Simulation summary

Crystal	Symmetry	System	Functional	Remark	Result
H-elimination step cyclo[C(CH₂CH₃)(O)CHCCHCH]* → cyclo[C(CH₂CH₃)(O)CHCCCH]* + H* on an Ir(100) slab	-	-	harmonic transition-state theory on RPBE//rev-vdW-DF2	-	log10(k_1/s⁻¹), forward step, T = 200 °C 8.9; log10(k_1/s⁻¹), forward step, T = 300 °C 9.7; log10(k_1/s⁻¹), forward step, T = 400 °C 10.2; log10 of the reverse reaction rate per site in s⁻¹ at unit coverages and 300 °C 8.1
outward F diffusion at CoSi₂(110) (Co/Si termination)	-	θ_F = 4.9 nm⁻² (4 atoms/cell), least-bound atom, IS: lowest minimum at depth 2.15–4.3 Å, FS: lowest subsurface minimum at depth ≤ 2.15 Å, rest of the adlayer still adsorbed	r²SCAN+rVV10 on rescaled rev-vdW-DF2 geometries	not checked against measurements; metastable, as a structure with another adatom moved lies lower	ZPE-uncorrected overall barrier 0.92 eV
amorphous Ga-Zn-O with Ga:Zn = 2:1	-	O atom (bonded to 1 Ga and 2 Zn; 3.44 Å from the defect) at an O vacancy (charge 0; the missing O was bonded to 2 Ga and 1 Zn; nearest metals Ga at 1.6 Å, Zn at 1.8 Å, Ga at 2.3 Å, Ga at 2.5 Å and Zn at 3.4 Å)	r²SCAN	such values missed their lab check; a learned potential made the glass	nuclear quadrupole coupling constant C_Q of ¹⁷O 4.54 MHz; quadrupole asymmetry parameter η 0.79
amorphous In-Ga-O with In:Ga = 1:2	-	Ga atom (bonded to 5 O; to 4 O without the defect; 2.66 Å from the defect) at interstitial H (charge +1; as a hydroxyl; nearest metals Ga at 2.3 Å, In at 2.6 Å, In at 2.6 Å, Ga at 2.7 Å and Ga at 2.7 Å)	LAK on r²SCAN geometries	such values missed their lab check; a learned potential made the glass	⁷¹Ga NMR quadrupolar coupling parameter C_Q 15.3 MHz
Ru	P63/mmc	adsorbed atomic Br on the (0001) surface, unreconstructed, with the B step (close-packed, with a triangular microfacet), on the vicinal (01-19) surface with terraces 10.5 Å wide on average, between A and B steps in turn, one Br per 8.1 Å of step	r²SCAN+rVV10 on rescaled PBEsol geometries	this method missed its lab check	terrace-to-step segregation energy (lowest-energy site on each, positive for enrichment at steps) 0.20 eV; step energy change Δβ per unit length (Br moved from terrace to step) -25 meV/Å; log10 of the step-to-terrace site occupancy ratio (most stable site of each, dilute Boltzmann estimate at 25 °C) 3.4; log10 of the step-to-terrace site occupancy ratio (most stable site of each, dilute Boltzmann estimate at 200 °C) 2.2; log10 of the step-to-terrace site occupancy ratio (most stable site of each, dilute Boltzmann estimate at 400 °C) 1.5
4H-SiC (112̄0), clean	-	C atom (in C2H5; bonded to 3 H and C) of reacted ZnEt2 (split into C2H5Zn (on C and Si) and C2H5 (on Si)), surface concentration Γ = 0.93 nm⁻²	HSE06 ΔSCF on r²SCAN+rVV10 geometries	its lab check passed, but had no case like this; other products may be lower	binding energy E_b of the carbon 1s level with respect to the vacuum level of the surface without adsorbates (calibrated to one measured line) 290.26 eV; C 1s core-level shift with respect to the substrate line 2.36 eV
amorphous In-Zn-O with In:Zn = 5:1	-	O atom (bonded to 4 In; 2.88 Å from the defect) at interstitial H (charge -1; as H on metal; nearest metals In at 1.7 Å, In at 1.8 Å, In at 2.7 Å, Zn at 3.4 Å and Zn at 3.6 Å)	r²SCAN	not checked against measurements; a learned potential made the glass; usually not the lowest form at this charge; without the cell's charged background, about 0.2 eV higher per unit of positive charge; with the core hole its sign may differ	initial-state oxygen 1s core-electron binding energy minus its mean value in the film without defects -0.31 eV; initial-state ΔBE(O 1s) vs. the same atom without the defect -0.31 eV
tetragonal P42/nmc phase of Hf₀.₅Zr₀.₅O₂ with sulfur on 1.56% of the anion sites	-	unstressed, disorder represented by a single Hf₁₆Zr₁₆O₆₃S quasirandom cell	r²SCAN+rVV10	not checked against measurements	bulk modulus K (VRH) 185 GPa; VRH shear modulus 47 GPa
AlH3(N(CH3)3) adsorbed on Al/Ir-terminated IrAl(110) precovered with 3.9 Al per nm²	-	1.02 nm² cell	RPBE//rev-vdW-DF2	the same calculation in rev-vdW-DF2 missed its lab check on clean surfaces; the surface itself rearranges; it may split as it lands	ΔΔE_ads vs. clean surface (positive = weaker binding) 1.59 eV
Os	P63/mmc	Re on Os's site	PBEsol on r²SCAN geometries	not checked against measurements	dissolution energy of Re, referenced to bulk Re -0.35 eV
P_Se in free-standing monolayer 2H-WSe₂ under 2% biaxial compressive strain	-	-	HSE06	depends on the cell's size; a lower bound, as the guest's own compounds aren't counted; not checked against measurements	ΔH_f of the neutral defect, W-rich, P referenced to black P 0.64 eV; ΔH_f of the neutral defect, Se-rich, P referenced to black P 1.59 eV
amorphous SiO₂ surface with 4.1 OH groups per nm²	-	band of the symmetric Si-Cl stretch of Cl bonded to Si (one mode per cell) at the reacting site after the step O-H* + SiHCl3 → O-SiHCl2* + HCl, lateral cell size 1.5 nm²	PBEsol	not checked against measurements; one small patch, and a learned potential made the glass; the product may have lower forms; less sure, as it couples to atoms that were held; rough, from few k-points	IR band intensity per simulation cell (sum over both field directions parallel to the surface) 93 km/mol
hydroxylated rutile SnO2(110), with 4.7 terminal OH and 4.7 bridging OH per nm²	-	etch step *Sn + *OH + HF(g) + HF(g) → *Sn-F + HF(g) + H2O(g) (HF turning OH into H2O, with a second HF as the proton's relay), periodic slab with a lateral area of 1.29 nm²	r²SCAN+rVV10	sensitive to the slab's thickness	Sn-F distance at the transition state (a bond that the reaction forms) 2.51 Å; F-H distance at the transition state (a bond that the reaction forms) 1.24 Å; O-H distance at the transition state (a bond that the reaction forms) 1.02 Å; F-H bond length at the saddle point, shorter of two broken bonds 1.06 Å; transition-state F-H bond length, longer of the two bonds broken 1.46 Å; scissile O–Sn bond length in the transition structure 2.35 Å
gas-phase metathesis reaction Hf(N(CH₃)₂)4 + SiH(CH₃)₃ ⟶ HfH(N(CH₃)₂)3 + Si(CH₃)₃(N(CH₃)₂)	-	-	ωB97M-V//ωB97X-D3(BJ)	not checked against measurements	molar reaction enthalpy Δ_rH at T = 298 K 33.8 kJ mol⁻¹; reaction Gibbs free energy (T = 100 °C, p = 1 bar) 32.6 kJ mol⁻¹; reaction Gibbs free energy (T = 200 °C, p = 1 bar) 31.4 kJ mol⁻¹; reaction Gibbs free energy (T = 300 °C, p = 1 bar) 30.0 kJ mol⁻¹; reaction Gibbs free energy (T = 400 °C, p = 1 bar) 28.5 kJ mol⁻¹
free-standing (1̄11) slab of monoclinic (P21/c) HfO₂ with 6 cation layers	-	with 2 H2O taken up on each face, doped with 2 N for O and 1 O vacancy per 44 Å² cell, dopants in the middle layers	r²SCAN+rVV10	not checked against measurements; sensitive to the arrangement of H; the k-mesh can miss a band edge	ionisation potential referenced to the higher of the two faces' vacuum levels 6.52 eV; ionisation potential referenced to the lower of the two faces' vacuum levels 6.21 eV; E_EA on the high-vacuum-level side of the film 3.00 eV; E_EA on the low-vacuum-level side of the slab 2.69 eV; calculated band gap (counting any surface states) 3.5 eV
reaction ZrCpCl3(g) + 11/2 SiHCl3(g) + 5/2 H2(g) → ZrSi2(s) + 7/2 SiCl4(g) + 5/2 C2H4(g) + 11/2 HCl(g)	-	-	r²SCAN+rVV10//rev-vdW-DF2	this method missed its lab check, putting depositions too far uphill	reaction energy without zero-point or thermal corrections 5.68 eV; Gibbs free energy of reaction at 200 °C and 1 bar partial pressure of each gas 4.41 eV; Gibbs free energy of reaction at 300 °C and 1 bar partial pressure of each gas 4.10 eV; Gibbs free energy of reaction at 400 °C and 1 bar partial pressure of each gas 3.80 eV
reaction N2* → 2 N* on Si-terminated tetragonal WSi2(112) precovered with 14.5 Si per nm²	-	simulation cell of 1.24 nm² in the surface plane	r²SCAN+rVV10//rev-vdW-DF2	the same calculation in rev-vdW-DF2 missed its lab check on clean surfaces' barriers; the surface itself rearranges; the layer rearranges into a lower form than its reference; an adsorbed state may be short-lived; the barrier may be far too high, as the path may not begin at the reactant's lowest pose; the search may have missed a lower arrangement of the layer	forward barrier E_a,fwd, referenced to the adsorbed reactant 0.80 eV
gaseous Ir(PMe3)	-	name: (trimethylphosphine)iridium	binary-encounter-Bethe (BEB) theory on G0W0 levels//ωB97X-D3(BJ)	not checked against measurements	k_iz (Maxwellian, T_e = 2 eV) 2.8e-15 m³/s; k_iz (Maxwellian, T_e = 3 eV) 1.3e-14 m³/s; k_iz (Maxwellian, T_e = 5 eV) 5.7e-14 m³/s; k_iz (Maxwellian, T_e = 10 eV) 2.2e-13 m³/s
bilayer of GaSe-type GaInS2 (S-In-Ga-S from the bottom) on PtSe2 in AbC CaaC stacking	-	sites labeled bottom to top, uppercase for anions and lowercase for cations, strained to the same lattice parameter	HSE06-D3(BJ) on r²SCAN+rVV10 geometries	not checked against measurements	electrostatic potential offset between vacuum plateaus (top minus bottom) 440.1 mV
monoclinic ZrO₂	-	Ti_{Zr}–Oᵢ pair, +1 charge state, S = 1/2, symmetry close to C1	PBEsol on HSE06 geometries	-	spin population summed over all O atoms 1.02 electrons; spin population summed over all Ti atoms -0.01 electrons; spin population summed over all Zr atoms -0.01 electrons
earliest transition state on the aqueous HCl reaction path that cleaves the Sn-N bond of the oxidised Sn nitride surface cluster SnF₃-NHSn(OH)₃	-	3 further explicit waters, etchant at 1 mol/L, its parts already together, a path on which the metal first binds the new group; at this point: Sn-Cl forms	B3LYP-D4/C-PCM	-	length of the Sn–N bond to the leaving group 2.159 Å; magnitude of the unstable-mode frequency 58 cm⁻¹; r(Sn–Cl, forming) 3.406 Å; forming bond–leaving group bond angle 69 deg
SiH₃SiH₂ on nickel-terminated δ-Ni₂Si(100) (axes b < a < c) with a pre-existing PF₃ coverage of 2.9 per nm²	-	simulation cell of 1.05 nm² in the surface plane	rev-vdW-DF2	the layer rearranges into a higher form than its reference, and a lower one may exist	adsorbate net charge from Bader charge analysis 0.19 e; adsorbate-induced work function change -0.19 eV; highest harmonic wavenumber of the adsorbate 2126 cm⁻¹
a parallel bilayer of WGe2N4 sliding from AbBcBbA BcCaCcB to AbBcBbA CaAbAaC stacking	-	sites lettered from the bottom, anions in capitals	r²SCAN+rVV10	not checked against measurements	change in the electrostatic potential rise from the vacuum below to the vacuum above -241.1 mV; reversible 2D polarisation P_⊥ (half the absolute change in perpendicular dipole moment per unit area) 1.067 pC/m; interlayer binding energy E_b 28.07 meV/Å²; energy barrier for interlayer sliding 18.04 meV per unit cell; E_barrier/A for interlayer sliding 2.319 meV/Å²; critical shear stress for interlayer sliding 669 MPa
a single Fe adatom at a close-packed step of V(110)	-	-	transition-state theory on PBEsol	the same calculation in r2SCAN+rVV10 missed its lab check on barriers; the adatom is metastable, as it's lower once it enters or rearranges the surface; functionals disagree on its spin	adatom jump rate per path on the terrace at 25 °C 2.6e+07 s⁻¹; adatom jump rate per path on the terrace at 100 °C 2.7e+08 s⁻¹; adatom jump rate per path on the terrace at 250 °C 4.1e+09 s⁻¹; adatom jump rate per path on the terrace at 400 °C 1.8e+10 s⁻¹